Computed values

We ran r2SCAN+rVV10 with HSE06 band edges on a Sn monovacancy in ordered Sn0.125Ge0.875Te [R3m, #160] (remark: Its formation energy is below zero at every Fermi level, so either the crystal takes up this defect in bulk, or a competing phase that would limit it isn't listed) and found that its transition level ε(-1/0) measured from the VBM is 0.00 eV, its transition level ε(-1/0) measured down from the CBM is 0.55 eV, its transition level ε(-2/-1) measured from the VBM is 0.00 eV and its transition level ε(-2/-1) measured down from the CBM is 0.55 eV. We ran r²SCAN on a Ni substitutional on Ta in tantalum-oxygen glass (28.6 at.% Ta and 71.4 at.% O) (mean value for the sites sampled) (remark: the same calculation in HSE06 failed its lab check; a learned potential made the glass) and found that its transition level ε(-3/-2) measured from the VBM is 1.75 eV and its transition level ε(-4/-3) measured from the VBM is 3.91 eV. When a Sb-on-Ga antisite defect in chalcopyrite-ordered GaSb0.5As0.5 is calculated with HSE06, the transition level ε(+1/+2) measured from the VBM is 0.51 eV, the transition level ε(+1/+2) measured down from the CBM is 0.56 eV, the transition level ε(0/+1) measured from the VBM is 0.81 eV and the transition level ε(0/+1) measured down from the CBM is 0.26 eV. When an As self-interstitial in Ca3In2As4 [Pnnm, #58] is calculated with HSE06, the transition level ε(-1/+1) measured from the VBM is 0.36 eV and the transition level ε(-1/+1) measured down from the CBM is 0.52 eV. When the Ca–Sr complex (Ca_La–Sr_La) in rhombohedral perovskite LaAlO3 is calculated with HSE06 (remark: the host may rearrange around Ca_La–Sr_La(0)), the transition level ε(-2/0) measured from the VBM is 0.63 eV and the transition level ε(-2/0) measured down from the CBM is 4.84 eV. We ran r2SCAN with HSE06 band edges on a Mn substitutional on Y in Y2(CN2)3 [R-3c, #167] and found that its transition level ε(0/+1) measured from the VBM is 1.40 eV and its transition level ε(0/+1) measured down from the CBM is 3.83 eV. When a Cu-on-Hg antisite defect in stannite Cu2HgGeS4 is calculated with DD-RSH-CAM, the transition level ε(-1/0) measured from the VBM is 0.82 eV and the transition level ε(-1/0) measured down from the CBM is 0.63 eV. When a Sr monovacancy in ordered Ba0.5Sr0.5O [R-3m, #166] is calculated with HSE06, the transition level ε(-2/-1) measured from the VBM is 0.70 eV and the transition level ε(-2/-1) measured down from the CBM is 3.30 eV. When W on Ta's site in Sr2NdTaO6 [P21/c] is calculated with r2SCAN with HSE06 band edges (remark: further charges may be stable; 4f levels left out), the transition level ε(0/+1) measured from the VBM is 4.14 eV, the transition level ε(0/+1) measured down from the CBM is 1.13 eV, the transition level ε(-1/0) measured from the VBM is 4.59 eV, the transition level ε(-1/0) measured down from the CBM is 0.68 eV, the transition level ε(-2/-1) measured from the VBM is 5.06 eV and the transition level ε(-2/-1) measured down from the CBM is 0.21 eV. We ran HSE06 on a Mg substitutional on Si in zincblende Ge0.5Si0.5 (remark: further charges may be stable) and found that its transition level ε(-2/-1) measured from the VBM is 0.70 eV and its transition level ε(-2/-1) measured down from the CBM is 0.40 eV. When an Al substitutional on Ti in Ba2TiSi2O8 [P4bm, #100] is calculated with r2SCAN with HSE06 band edges, the transition level ε(+2/+3) measured from the VBM is 0.19 eV, the transition level ε(+2/+3) measured down from the CBM is 5.66 eV, the transition level ε(+1/+2) measured from the VBM is 1.04 eV, the transition level ε(+1/+2) measured down from the CBM is 4.81 eV, the transition level ε(0/+1) measured from the VBM is 1.24 eV and the transition level ε(0/+1) measured down from the CBM is 4.61 eV. When a P-on-Te antisite defect in AgIn3P2Te2 [P-4m2, #115] is calculated with HSE06, the transition level ε(-1/0) measured from the VBM is 0.53 eV and the transition level ε(-1/0) measured down from the CBM is 0.19 eV. When a F substitutional on Se in As2TeSe2 [C2/m, #12] (on the 4i (0.14, 0, 0.97) site) is calculated with HSE06 (remark: further charges may be stable), the transition level ε(-1/+1) measured from the VBM is 0.91 eV and the transition level ε(-1/+1) measured down from the CBM is 0.08 eV. We ran DD-RSH-CAM on an O monovacancy in β-V2O5 (2e Wyckoff site, (x, y, z) = (0.68, 0.25, 0.0)) (remark: further charges may be stable) and found that its transition level ε(+1/+2) measured from the VBM is 1.28 eV. We ran DD-RSH-CAM on a Sb monovacancy in CsK2Sb [Fm-3m, #225] and found that its transition level ε(+1/+2) measured from the VBM is 0.75 eV, its transition level ε(+1/+2) measured down from the CBM is 1.37 eV, its transition level ε(0/+1) measured from the VBM is 2.10 eV and its transition level ε(0/+1) measured down from the CBM is 0.01 eV. When a Cr substitutional on Ga in Ag2InGaS4 [I-4, #82] is calculated with DD-RSH-CAM, the transition level ε(0/+1) measured from the VBM is 0.15 eV, the transition level ε(0/+1) measured down from the CBM is 2.20 eV, the transition level ε(-1/0) measured from the VBM is 1.47 eV and the transition level ε(-1/0) measured down from the CBM is 0.88 eV.